Simulation summary

CdMgSTe (space group Pmm2), -1.5% biaxial strain in the (100) plane; TM; mean atomic volume 27.9 Å^3/atom
intermetallic Cu2Al3 (space group I4/mmm, tetragonal); rev-vdW-DF2; D(E) averaged from about 0.2 eV below to about 0.2 eV above EF 0.339 states/eV per atom
intermetallic Au2CdZn (space group P4/mmm, tetragonal); DFT (r2SCAN); D(E) averaged from about 0.2 eV below to about 0.2 eV above EF 0.231 states/eV per atom
ZnMoS4 (zinc molybdenum sulfide) (space group P2/c, monoclinic); DFT (PBEsol); K0 25 GPa
Na4LiInO4 (sodium lithium indium oxide) (space group C2, monoclinic); DFT (r2SCAN); largest normal-mode wavenumber at the simulation cell's Brillouin-zone center 527.2 cm^-1; E_mix (ref. Li5InO4 and Na5InO4, both C2/m) 31.26 meV atom⁻¹
Y3CuS6 (yttrium copper sulfide) (space group P-1, triclinic); MGGAC (remark: doubtful); mh* (harmonic average over directions) 0.593 m0
Li3Lu2ScTe6 (lithium lutetium scandium telluride) (space group P-31m, trigonal); DFT (r2SCAN); minimum optical phonon frequency ω_min at the Γ point (imaginary modes negative) 64.41 cm^-1; ε∞ (isotropic average) 8.326; mean long-wavelength refractive index 2.885
intermetallic Mg5PdAl (space group P4/mmm, tetragonal); HISS (remark: without LO-TO splitting); highest optical phonon frequency at Γ 277 cm^-1